Crystal; System; Theory; Remark; Stable charge with the Fermi level at the VBM of amorphous InGaZn4O7 [e]; Stable charge with the Fermi level at the CBM of amorphous InGaZn4O7 [e]
C_O near the a-HfO2/a-InGaZn4O7 interface; 3.7 Å deep in a-InGaZn4O7, measured from interface 1; hybrid DFT (HSE06); "one site in one model; shallow levels aren't counted; a nearby site is lower; a lower state of another sort isn't counted; includes a wider rearrangement of the stack"; 6; 4